Computed values

| formula | system | theory | remark | result |
|---|---|---|---|---|
| a 2-atom Rh cluster on bare C54-TiSi2(001) | lowest form found, including any reaction with the surface | RPBE | the same calculation in r2SCAN+rVV10 missed its lab check; may include a change of the surface itself; it reacts with the surface, and a lower structure may well be missing; the thin slab distorts; the surface is metastable, as it has a lower form | E_b/n relative to isolated adatoms (positive = attractive) 0.07 eV; formation energy per atom with respect to bulk metal -1.52 eV; per-atom atomisation energy of the adsorbed cluster into gas-phase atoms, leaving the clean slab 6.51 eV |
| 2-atom Fe nanocluster on adsorbate-free beta-Si3N4(0001) | lowest form found, unreacted with the surface | r2SCAN+rVV10 | this method missed its lab check; the surface is metastable, as it has a lower form | E_b/n relative to isolated adatoms (positive = attractive) -0.28 eV; E_detach (one atom to an isolated adatom) -0.56 eV; formation energy per atom with respect to bulk metal 0.33 eV; per-atom atomisation energy of the adsorbed cluster into gas-phase atoms, leaving the clean slab 4.55 eV |
| Ni_5 on OH-covered monoclinic HfO2(-111) (terminal OH: 2.3 nm⁻², bridging OH: 2.3 nm⁻²) | lowest form found, unreacted with the surface | rev-vdW-DF2 | the same calculation in r2SCAN+rVV10 missed its lab check | E_b/n relative to isolated adatoms (positive = attractive) 0.28 eV; E_detach (one atom to an isolated adatom) 0.43 eV; formation energy per atom with respect to bulk metal 1.61 eV |
| Fe2 supported on trimethylsilylated α-cristobalite SiO2(101) with OSiMe3 and OH surface densities of 2.4 and 2.4 nm⁻², respectively | lowest form found, unreacted with the surface | r2SCAN+rVV10 | this method missed its lab check; may include a change of the surface itself; an atom lies within the surface; rests on an intact structure that is metastable against reacting with the surface; the flat form isn't level | E_b/n relative to isolated adatoms (positive = attractive) 0.68 eV; E_detach (one atom to an isolated adatom) 1.36 eV; formation energy per atom with respect to bulk metal 3.46 eV; per-atom atomisation energy of the adsorbed cluster into gas-phase atoms, leaving the clean slab 1.42 eV |